crystal; symmetry; case; method; remark; result
ordered ZnS0.8Se0.2; R3m, rhombohedral; indium substitutional on zinc (site 4 of 5), substitution level 1/20; PBEsol; doubtful: the moment doesn't fit the electron count, so bands are partly filled on this k-mesh; "calculated widest gap near the Fermi level 1.345 eV; calculated gap between filled and empty levels 0.000 eV"
CoNi2Si6; Immm, orthorhombic; (100) surface plane, 7.6 Å thick layer; r2SCAN; doubtful; density of states within about 0.2 eV of the Fermi level 0.229 states/eV per atom
Bi4Sb2Te9; P-1, triclinic; germanium substitutional on antimony, substitution level 1/4; r2SCAN+rVV10; -; substitution energy 0.53 eV
Sb2Te3; R-3m; sheet, 3 layers; LDA; -; ionization energy 4.89 eV
Cd2Hg6SeSTe6; R3m; -; Stillinger-Weber (force field); -; volume 31.8 Å³ per atom
GeSiO4; P-421m; -; PBE; -; calculated band gap 2.81 eV
BaLi2GeS4; I-42m, tetragonal; (100) surface plane, 16.7 Å thick layer; HSE06@PBE; -; electron affinity 3.59 eV
GeSi5; C2/m, monoclinic; -; r2SCAN; -; volume 20.6 Å³ per atom
LaZnSbO; -; (100) slab, thickness: approx. 8 Å, indexing: ordered cell, substitution: Bi for outermost Sb; PBEsol; -; "mean distance to the nearest neighbour 2.457 Å; height between the outermost atoms 7.079 Å; distance from a replaced site to the nearest atom of the rest of the film 2.632 Å"
In3Ga4P2As5; R3m; -; r2SCAN; -; "lattice constant a 4.097 Å; lattice constant c 70.53 Å"
In3Al3P4As2; Cm, monoclinic; -; MACE-MPA-0+D3(BJ) (machine-learned potential); -; volume 23.7 Å³ per atom
WC-type NbN; -; neutral nitrogen interstitial, 36-atom supercell, Nb-rich conditions; r2SCAN+rVV10; doubtful: it includes the strain energy of another functional's geometry; formation energy 8.00 eV